Computed values

cassiterite (SnO2), Mo incorporated on the Sn sublattice, 1 in 8
functional: DD-r²SCANH
calculated occupied-unoccupied gap: 1.988 eV
cell spin magnetic moment: 1.999 Bohr magnetons
maximum local spin moment: 1.718 Bohr magnetons

ordered Cd0.2Hg0.8Te in Cm
functional: DFT (LDA)
calculated occupied-unoccupied gap: 0.000 eV

B1 CdS, Sn incorporated on the S sublattice, 1 in 16
functional: BLYP
calculated occupied-unoccupied gap: 0.000 eV

Mo2TlO2Cl7 in P-1, Sc incorporated on the Mo sublattice (5-fold site), 1 in 8
functional: DFT (LDA)
calculated occupied-unoccupied gap: 0.000 eV